When KCd2InTe4 (I-42m) is calculated with PBE, the density is 4.56 g/cm³, the energy above competing phases is 80 meV/atom and the cohesive energy is 2.30 eV/atom.
We ran r2SCAN+rVV10 on InCr2VS6 (R-3) and found that its largest atomic moment is 2.79 μB, its magnetisation is 0.50 T and its lead of parallel spins over the best other order is 3 meV per magnetic atom.